DFT (r2SCAN) run on diffusion of the pair of substitutional C and a vacancy on N sites along the Σ5 (210)[001] symmetric tilt grain boundary in rock-salt TiN (remark: not checked against measurements) finished: ΔE_seg (reference: same defect in bulk TiN, negative = segregation favored) = -0.05 eV